Crystal	Space group	Theory	Result
Pd6Au3Te	P21/m	r2SCAN	Bader volume averaged over Pd sites 15.5 Å³; Bader volume averaged over Au sites 17.7 Å³; Bader volume averaged over Te sites 18.9 Å³
Ti2Ir2PdCuAl2	P-4m2	r2SCAN	Bader volume averaged over Ti sites 9.1 Å³; Bader volume averaged over Ir sites 25.6 Å³; Bader volume averaged over Pd sites 18.3 Å³; Bader volume averaged over Cu sites 14.1 Å³; Bader volume averaged over Al sites 6.1 Å³
Li2BaCu2P2	#166	r2SCAN	Bader volume averaged over Li sites 3.4 Å³; Bader volume averaged over Ba sites 26.0 Å³; Bader volume averaged over Cu sites 17.2 Å³; Bader volume averaged over P sites 27.3 Å³
CaEuI4	P2/m	r2SCAN+rVV10	Bader volume averaged over Ca sites 14.7 Å³; Bader volume averaged over Eu sites 22.0 Å³; Bader volume averaged over I sites 53.1 Å³